Simulation summary

formula, symmetry, system, measured, theory, remark, workfunction [eV]
Au, Im-3m, "(001) surface, 14.9 Å film", "Au (fcc, Fm-3m): work function = 5.47 eV (single crystal, (001) face)", GGA-PBE, -, 4.89
hcp Mn, P63/mmc, "(0001) surface, 8.0 Å film", Mn (I-43m): work function = 3.76 eV (photoelectric), GGA-PBEsol, doubtful, 5.14
Ti3CN2, P-3m1, "(10-10) surface, 7.8 Å film", -, LDA, -, 3.82
Fe2ZrSi2, "I4/mmm, no. 139", "(1 0 0) surface, film 7.6 angstroms in thickness", -, LDA, doubtful, 4.93
Si2CGe, "P-4m2, no. 115", "(1 0 0) surface, film 8.7 angstroms in thickness", -, r²SCAN, -, 4.51
NiCo2SiGe, P-6m2, "(11-20) surface, 3.8 Å film", -, vdW-DF, -, 4.42
Fe3Co, Cmmm, "(010) surface, 5.9 Å film", -, GGA-PBEsol, -, 5.01
Nb2CO, P-6m2, "(11-20) surface, 9.0 Å film", -, GGA-PBE, -, 4.03
Cu2NiSn, "Cmcm, no. 63", "(0 0 1) surface, film 4.3 angstroms in thickness", -, r²SCAN, -, 4.51
ZrNbZn2, Amm2, "(010) surface, 9.5 Å film", -, GGA-PBE, -, 3.54
Sn2Si3C4Ge, P3m1, "(11-20) surface, 5.2 Å film", -, GGA-PBE, -, 4.66
B2 WMo, "Pm-3m, no. 221", "(1 1 0) surface, film 17.8 angstroms in thickness", -, r²SCAN, -, 4.63